Computed values

- Al(N(CH3)2)(dmap) adsorbed on Al/Cu-terminated θ-CuAl2(101), dmap: 1-dimethylamino-2-propoxide: rev-vdW-DF2 C–O bond distance in the adsorbate 1.46 angstrom, max. Al-N bond length (adsorbate) 2.07 angstrom, max. C-N bond length (adsorbate) 1.49 angstrom
- N_Si near the SiO2/Si(001) interface, 2.9 Å on the Si side of interface 2, site bonded to 4 Si atoms: r2SCAN (remark: one site in one model; one charge is only metastable; the same calculation in HSE06 missed its lab check) E(+1/0) − EV, with EV of Si -0.07 eV
- normal Si-O bond near the interface of a-Hf0.5Zr0.5O2 on a-SiO2, 1.5 Å into the amorphous SiO2 from interface 1, total charge 0, reaction: Si-O + H2 → Si-H + H-O: r²SCAN + transition-state theory with a kT/h prefactor (remark: one path at one site in one model; not checked against measurements) log10 of the zero-point-energy-corrected forward reaction frequency in Hz (s⁻¹) at 125 °C 3.6, log10 of the zero-point-energy-corrected forward reaction frequency in Hz (s⁻¹) at 400 °C 7.6, log10 k_−1 (k_−1 in s⁻¹, reverse step, ZPE-corrected) at 125 °C 3.9, log10 k_−1 (k_−1 in s⁻¹, reverse step, ZPE-corrected) at 400 °C 7.8
- α-In2Se3-type monolayer Al2Se2Te (Se-Al-Se-Al-Te, bottom to top), uniform switching at fixed lattice from fourfold-below, sixfold-above, s = path length summed over all atoms, polar form having its fourfold metal below: r²SCAN+rVV10 (remark: not checked against measurements) electric potential of the vacuum above relative to the vacuum below at s = 4.67 Å 1.93 V
- non-crystalline Ga-Zn oxide of metal composition Ga:Zn = 5:1, O atom (bonded to 3 Ga and 1 Zn; to 3 Ga without the defect; 2.32 Å from the defect) at an O vacancy (charge +2; the missing O was bonded to 2 Ga and 1 Zn; nearest metals Ga at 1.8 Å, Zn at 2.4 Å, Ga at 2.5 Å, Ga at 3.2 Å and Ga at 3.5 Å): HSE06 on r²SCAN geometries (remark: such values missed their lab check; a learned potential made the glass) ¹⁷O QCC (C_Q) 3.75 MHz
- reactant complex of the gas-phase protolysis Ni(dmap)2 + CH3OH → Ni(CH3O)(dmap) + Hdmap, singlet; Hdmap: 1-dimethylamino-2-propanol, dmap: 1-dimethylamino-2-propoxide: PW6B95-D3(BJ)//ωB97X-D3(BJ) (remark: not checked against measurements) ΔH_298 with respect to the isolated reactants -42.6 kJ mol⁻¹
- reaction Co(EtCp)2* → Co(cyclo[C(CHCH3)CHCHCHCH])(EtCp)* + H* on Si-terminated CoSi2(111) precovered with 2.7 N(CH3)2 per nm², cell cross-section 1.49 nm^2: rev-vdW-DF2 length of the breaking C-H bond in the transition state 1.62 angstrom, modulus of the imaginary harmonic frequency of the transition structure on a rigid slab 1079 cm^-1, q_Bader(ads) at the TS 0.01 e, zero-point vibrational energy correction to the forward reaction barrier -0.17 eV
- antipolar orthorhombic (Pbca) ZrO2 with Zn on 3.12% of the cation sites and W on 3.12% of the cation sites, stress-free, one quasi-random Zr30ZnWO64 cell: HSE06 on r²SCAN+rVV10 geometries (remark: not checked against measurements) shift of the highest occupied level from its position in the polar Pca2_1 phase, using anion alignment -0.02 eV, conduction band edge relative to that of the polar Pca21 phase, with levels aligned at the anions -0.05 eV
- strontium titanate (SrTiO3) [#221], (100) cleavage, cubic perovskite structure, cleaved across a 1.95 Å interlayer gap, exposing an Sr,O layer on one surface and an Ti,O layer on the opposite surface: r2SCAN (remark: in r2SCAN the structure is unstable, or nearly so, even before it's strained; on a k-mesh that may miss the band edges) computed Eg with the two halves rigidly pulled apart by 1.4 Å 1.52 eV, computed Eg with the two halves rigidly pulled apart by 1.9 Å 1.53 eV, computed Eg with the two halves rigidly pulled apart by 2.6 Å 1.63 eV, computed Eg with the two halves rigidly pulled apart by 3.6 Å 1.70 eV
- dissociation of adsorbed N2H4 into adsorbed NH2NH and H on Br-precovered Mo(321) (6.3 Br atoms per nm²), cell cross-section 1.11 nm^2: harmonic transition-state theory on r²SCAN+rVV10//rev-vdW-DF2 (remark: the same calculation in rev-vdW-DF2 missed its lab check on clean surfaces' barriers; the barrier may be too high, as the path starts above the reactants' lowest state) log10 k_fwd (s⁻¹) at 200 °C 7.0, log10 k_fwd (s⁻¹) at 300 °C 8.1, log10 k_fwd (s⁻¹) at 400 °C 8.8, log10 kb (s⁻¹ per site, unit coverages) at 300 °C -0.9
- a single Ir adatom at a close-packed step of Pt(100): transition-state theory on PBEsol with r²SCAN+rVV10's prefactor (remark: the same calculation in r2SCAN+rVV10 missed its lab check on barriers; the adatom is metastable, as it's lower once it enters or rearranges the surface; functionals disagree on its spin) Γ_edge per path for hops along the step foot at 25 °C 2.8e-05 s⁻¹, Γ_edge per path for hops along the step foot at 100 °C 0.076 s⁻¹, Γ_edge per path for hops along the step foot at 250 °C 640 s⁻¹, Γ_edge per path for hops along the step foot at 400 °C 95000 s⁻¹
- interstitial H near the interface of GeO2 on Ge(110), 7.7 Å into the Ge from interface 1, bonded to 2 Ge at charge +1, bonded to 1 Ge at charge -1: r2SCAN (remark: one site in one model; one charge is only metastable; the same calculation in HSE06 missed its lab check) E(+1/0) − EV, with EV of Ge 0.44 eV
- nitrogen on the oxygen site near the interface of a-Al2O3 on a-InGa3Zn2O8, distance from interface 1 into the amorphous InGa3Zn2O8: 6.3 Å: HSE06 (remark: one site in one model; a metastable level; the glass itself may hold the carrier; this method missed its lab check) ε(+1/0) − E_VBM, a-InGa3Zn2O8 2.35 eV, ε(0/-1) − E_VBM, a-InGa3Zn2O8 1.99 eV
- low-density a-InGaZnO4 model with ρ = 4.75 g·cm⁻³, hydroxyl's O at interstitial H (charge +1): LAK with a full core hole on r²SCAN geometries (remark: such values missed their lab check; a learned potential made the glass; some sites aren't minima in HSE06; some sites include a lasting rearrangement of the glass) centroid of the O K-edge X-ray absorption spectrum between 528 and 548 eV, broadened by 1 eV, aligned to the experimental peak of ZnO and averaged over 33 sites 539.20 eV, centre of gravity of the oxygen K-edge X-ray absorption from 528 to 548 eV, with 1 eV broadening and the energy scale set by the measured ZnO peak, smallest of 33 site values 538.58 eV, center of gravity of the O K-edge absorption spectrum between 528 and 548 eV (broadened by 1 eV, calibrated against the measured peak of ZnO, highest of 33 sites) 539.73 eV, site-to-site scatter of the normalized first moment of the O K-edge absorption spectrum (1σ, 33 sites) 0.29 eV, centroid of the O K-edge X-ray absorption spectrum from 528 to 548 eV, broadened by 1 eV, aligned to the experimental peak of ZnO and averaged over the 4 O sites coordinated by 1 Ga and 1 Zn 539.25 eV, 4-site mean of the normalised first moment M1/M0 of the O K-edge XAS for absorbers bonded to 2 In (528–548 eV integration window, 1 eV broadening, calibrated against the measured ZnO peak) 539.00 eV
- single Sr impurity in phosphosilicate glass at 1 P : 8 Si, for q = 0, averaged over cells with only the lowest-energy site of each counted: r2SCAN (remark: the glass is a bond-switching model) net atomic charge of Sr from Bader analysis 1.70 e, net spin moment 0.0 μB
- SnO2 with an amorphous structure, reaction Sn-O + HBr → Sn-Br + H-O of one molecule with one Sn-O bond, on average for 3 bonds taken as representative: rev-vdW-DF2 on r²SCAN+rVV10 geometries (remark: the same calculation in r2SCAN+rVV10 missed its lab check on reaction energies; a learned potential made the glass; the search is unsure in glasses with a metal; many such bonds gave no path; at some sites it includes a lasting rearrangement of the glass) reaction energy ΔE referenced to the isolated molecule and the bare glass, negative if favorable 2.60 eV
- gas-phase ligand exchange between RhCl3 and In(CH3)3 to form Rh(CH3)Cl2 and In(CH3)2Cl: CCSD(T)//ωB97X-D3(BJ) (remark: not checked against measurements; a ground state's spin is unsure; part of the path wasn't followed, so the barrier may be higher; its basis overbinds saddles with such heavy atoms, so the barrier is probably too low) Δ‡H at 298 K referenced to the separated reactants (singlet reaction path) -147.8 kJ mol⁻¹
- excess Rh atom in non-crystalline La2Si2O7, charge q = -1, EF − E_VBM = Eg/2, mean of the per-cell minimum-energy sites: DD-PBE0 on r²SCAN geometries (remark: not checked against measurements; a learned potential made the glass) E_sol (ref. free Rh atom) -0.90 eV
- hydroxylated anatase TiO2(001), with 4.7 terminal OH per nm², reaction O-H* + Ti(OEt)4 → O-Ti(OEt)3* + EtOH (first ligand exchange), 1.28 nm² cell: HSE06-D3(BJ)//r²SCAN+rVV10 (remark: not checked against measurements; other bonds change too; the path is probably at a poor site) ΔE_rxn from the separated reactants to the separated products -1.16 eV, desorption energy of the volatile product 0.50 eV
- Sc:ZrO2 in the antipolar Pbca phase, 12.5 cation% Sc, with compensating V_O on 3.12% of O sites, film constrained in plane to the (111) net of the polar phase, biaxially strained by 0%, own lowest-energy orientation, alloy modeled by one Zr28Sc4O62 SQS: PBEsol (remark: not checked against measurements) shortest axis of the pseudocubic unit cell 5.026 angstrom, pseudocubic lattice parameter bpc, with apc ≤ bpc ≤ cpc 5.096 angstrom, long-axis lattice parameter of the pseudocubic cell 5.218 angstrom
- atomic Si adsorbed on Si-terminated C54-TiSi2(111) precovered with 8.8 Si per nm², cell cross-section 1.82 nm^2: RPBE//rev-vdW-DF2 (remark: the same calculation in rev-vdW-DF2 missed its lab check on clean surfaces; the search may have missed a lower arrangement of the layer) formation energy referenced to gas-phase SiH4 and H2 0.05 eV
- monoclinic gallium oxide, hafnium–calcium defect pair (HfGa–CaGa), charge +1, spin 1/2, on the Ga site with 6 O at a mean 2.00 Å and the Ga site with 6 O at a mean 2.00 Å, about C1 symmetry, nucleus: O with 3 Ga at 1.86 to 1.95 Å, 2.75 Å from the atom with the most spin: PBEsol on HSE06 geometries Fermi contact hyperfine coupling a_iso of ¹⁷O -5.81 MHz, anisotropic ¹⁷O hyperfine coupling constant b (A∥ = a + 2b) -11.4 MHz, oxygen-17 quadrupole coupling constant (QCC) 5.91 MHz, Voronoi atomic spin population ρ 0.071 electrons
- hexagonal ZnO (P63mc) with P substituting for 6.25% of the Zn atoms (2.6×10²¹ cm⁻³), dopants neutral and periodically arranged, cell fixed at undoped r2SCAN, Wyckoff site symmetry m, no SOC: LAK on r²SCAN geometries (remark: not checked against measurements) energy shift of the top of the valence band on doping, with the cores of the host atoms lined up -0.033 eV, retained spectral weight at the valence band maximum (VBM) 63 %, projection of the VBM state onto P 0.5 %, EC(doped) − EC(undoped) with the host cores aligned 0.524 eV, spectral weight retained by the conduction band edge 71 %, P character at the bottom of the conduction band 10 %
- tungsten mononitride (WN) [#221], interstitial osmium (Os_i) diffusion: r2SCAN Bader charge of Os in the lowest-energy configuration 0.58 e, local magnetic moment on Os in the most stable configuration 0 μB, ground-state relaxation volume 7.4 Å³, shortest Os-N distance in the lowest-energy state 2.04 angstrom
- monoclinic hafnium oxide [#14], tungsten–sulfur defect pair (WHf–SO), charge +1, spin 1/2, on the O site with 4 Hf at a mean 2.20 Å, about C1 symmetry, nucleus: O with 1 W at 1.95 Å and 2 Hf at 2.10 Å, 1.95 Å from the atom with the most spin: r²SCAN on HSE06 geometries (remark: the sign means little, as η is near 1) oxygen-17 quadrupole coupling constant (QCC) -1.94 MHz
- TiCl* → Ti* + Cl* step on the mixed Si–Ti-terminated Ti5Si3(0001) slab: RPBE//rev-vdW-DF2 (remark: this method puts whole depositions too far uphill; the program warned about an electronic state) reaction energy with each species adsorbed separately -0.20 eV
- β-Si3N4(0001) with 6.0 NH2 and 6.0 NH per nm², after 4.0 exchanges per nm² of NH2 for F, one impact of a neutral 25 eV Ar atom, incident along the normal, aimed at a point 0.1 Å from the highest Si atom, on a line that passes 0.54 Å from H 0.8 Å above the top and 0.95 Å from N at the top, slab at 0 K, depths below the host's highest atom, negative above it: r²SCAN molecular dynamics (remark: one trajectory, not a mean) instantaneous penetration depth of the projectile at 1.2 fs -3.75 angstrom, instantaneous penetration depth of the projectile at 7.1 fs -3.10 angstrom, instantaneous penetration depth of the projectile at 13 fs -2.45 angstrom, instantaneous penetration depth of the projectile at 19.1 fs -1.82 angstrom, instantaneous penetration depth of the projectile at 26.2 fs -1.18 angstrom, instantaneous penetration depth of the projectile at 34.8 fs -0.58 angstrom
- reaction of aqueous OH⁻ with Si(SiH3)3-Br (a cluster model of Si after halogen etching) that breaks the Si-Br bond, adduct-free direct pathway, 1 M etchant, 2 added explicit waters: ωB97M-V/C-PCM//B3LYP-D4 (remark: this method missed its lab check; no saddle was found, so a constrained structure stands in for it) Gibbs energy of activation Δ‡G at 25 °C referenced to the separated reactants (Si–O bond making, Si–Br bond breaking) 32.1 kJ mol⁻¹
- oxygen vacancy (V_O) close to the interface between amorphous HfO2 and amorphous Al2O3, interface 1, depth 3.0 Å into a-Al2O3, 3 aluminum neighbors: TASK (remark: one site in one model; a metastable level in HSE06; not converged with the cell's size; the same calculation in HSE06 missed its lab check) ε(+1/0) − E_VBM, a-HfO2 3.45 eV
- H at an interstitial site in amorphous In-Ga-Zn oxide (In:Ga:Zn = 2:1:1 at. ratio), simulation cell of 171 atoms, sample ID 3: HSE06 (relaxed in HSE06) + transition-state theory with r²SCAN prefactors (remark: a learned potential made the glass; the activation energy is too high, to judge by measurements) Ea(D) of the defect (q = +1, 100–400 °C) 1.28 eV, log10 of the diffusion pre-exponential factor D0 in cm²/s, charge state +1, 100 to 400 °C -0.6
- HfO2-covered Si(001), Si atom (bonded to 1 H at 1.51 Å, 1 O at 1.65 Å and 2 Si at 2.39 to 2.42 Å; bonded to the added H; 0.1 Å into the Si from the interface) at an O vacancy with added 2 H (charge 0; at the interface) in a stack: r²SCAN ΔSCF on HSE06 geometries (remark: atoms' shifts narrowly missed their lab check; one small model of the interface; the frozen core made Si's shifts 12% too large in test molecules) Si 2p BE shift vs. the same atom without the defect -0.61 eV
- alpha-alumina, platinum interstitial (Pt_i), overall spin moment 1 μB when the defect charge is -1, 0 μB when it is -2, metastable arrangement when it is -2: HISS (remark: one charge is never the lowest (negative U); this method missed its lab check) (1−/2−) thermodynamic transition level above the valence band edge 6.66 eV, (1−/2−) thermodynamic transition level below the conduction band edge 2.78 eV